Computed values

compound & case & functional & gauche defect count of the molecular tails [per cell] & average number of bonds to the surface [per molecule] & average distance from the adsorbate's O to the surface Mo atoms it is bonded to [Å] \\
\hline
bare (110)-oriented molybdenum surface & ordered monolayer of the alcohol C8H18O (R-OH → RO* + ½ H2, R = octyl), 3.58 molecules per nm², 1 per cell & rev-vdW-DF2 & 0 & 3 & 2.20 \\